formula, space group, case, functional, remark, result
Aurivillius-phase strontium bismuth tantalate, "Cmc2_1, #36", Pt atom occupying a Ta lattice site (Pt_Ta), DFT-r2SCAN, the spin is unsure, number of unpaired electrons in the +5 charge state 0.0; number of unpaired electrons in the +4 charge state 3; number of unpaired electrons in the +1 charge state 2; number of unpaired electrons in the 0 charge state 1; number of unpaired electrons in the -1 charge state 0.0; Pt local moment for q = +4 (PAW sphere) 0.81 μB
cubic Sc2O3, Ia-3, "Ru on Sc's site, on the 8a site with 6 O neighbours at a mean 2.12 Å", DFT-r2SCAN, the spin is unsure, number of unpaired electrons in the +4 charge state 1; number of unpaired electrons in the +3 charge state 2; number of unpaired electrons in the +2 charge state 3; number of unpaired electrons in the +1 charge state 2; number of unpaired electrons in the 0 charge state 1; number of unpaired electrons in the -1 charge state 0.0